Calculated properties

compound & case & method & remark & mean O-Ta bond length to the surface [Å] & average total Bader charge of the largest chemisorbed fragment of a molecule [e] & dipole moment change per cell with respect to the uninhibited surface (positive end outward = positive) [e Å] \\
\hline
amorphous Ta$_{2}$O$_{5}$ with 4.7 OH/nm² & inhibitor layer of acetic acid (bound by AcOH + OH* → C2H3O2* + H2O), 1.27 nm² periodic slab, molecular surface concentration 0.8 nm⁻² & r²SCAN+rVV10 & one patch of a glass that a learned potential made; the slab has a lower form & 2.05 & -0.70 & -0.37 \\